formula; case; functional; remark; minimum O–N separation across the vacancy [Å]
a Ti vacancy in a stack of amorphous ZrO2 between TiN(001) electrodes with 5.2 more O per nm²; in the electrode's outer plane at interface 1, at a site bonded to 5 N + 1 O, 8.6×10¹³ per cm²; r²SCAN; "one site in one model; includes another atom's leaving its site"; 2.99